## gaseous TaF4(NCO)⁺, doublet, cation of: tetrafluoro(isocyanato)tantalum
ωB97X-D3(BJ) results
largest F–Ta–N bond angle: 176 deg

## gaseous TaF4(NH2), name: amidotetrafluorotantalum
ωB97X-D3(BJ) results
largest F–Ta–N bond angle: 119 deg

## gaseous TaF5(py)⁻, doublet, anion of: pentafluoro(pyridine)tantalum
ωB97X-D3(BJ) results
largest F–Ta–N bond angle: 180 deg